Q: What does r2SCAN give for P1 S4 Sc4 in I4/m, #87?
A: The CIELAB lightness L* is 61, the CIELAB red-green coordinate a* is -2, the color parameter b* is -4 and the chroma C* is 4.

Task: estimate the r2SCAN result for Y3 Zn2 in P4/mmm, #123.
Answer: volume-normalized absorption cross section of a small nanosphere in water (400–700 nm) 18 μm²/μm³ and volume-normalized absorption cross section of a small nanosphere in water (700–1350 nm) 7.1 μm²/μm³

Q: What does r2SCAN give for SrNi in Cmcm?
A: The mean atomic volume is 25.8 Å^3/atom.

Task: estimate the r2SCAN result for TaCrCo in Imma.
Answer: volume-normalized absorption cross section of a small nanosphere in water (400–700 nm) 9.7 μm²/μm³ and volume-normalized absorption cross section of a small nanosphere in water (700–1350 nm) 3.6 μm²/μm³